First-principles data

compound	symmetry	method	calculated band-gap energy [eV]
Ta2Fe3Pt	P63/mmc	DFT-r2SCAN	0.00